DFT-HSE06 run on zinc-blende GaP (space group F-43m), Si on Ga's site next to a vacancy of Ga, charge 0, spin 1, about Cs symmetry, nucleus: P with 4 Ga at 2.36 to 2.38 Å, 3.84 Å from the atom with the most spin, mean of 2 alike (remark: the isotropic part lacks core polarization) finished: ³¹P A-tensor principal component of least magnitude = 8.87 MHz, ³¹P A-tensor principal component of second-largest magnitude = 9.32 MHz, ³¹P principal hyperfine coupling constant (largest in magnitude) = 35.6 MHz